Simulation summary

With GGA-PBEsol, we obtain for F at the Σ3 (112)[1-10] symmetric tilt grain boundary (coherent twin) in bcc W (1.36 solute atoms per nm²) (remark: the same calculation in r2SCAN missed its lab check) an E_seg at the most stable site (reference: most stable site in bulk W, negative = bound) of -1.02 eV.

With GGA-PBEsol, we obtain for B diffusion along the coherent interface of W(001) with TiN(001) (surface cell ratio 1:1, misorientation 0°, ε1 = 5.9% and ε2 = 5.9% in TiN) (remark: the same calculation in r2SCAN missed its lab check; an idealized interface) a segregation energy, E_seg, with respect to the most stable bulk site in W (negative for attraction) of -1.57 eV.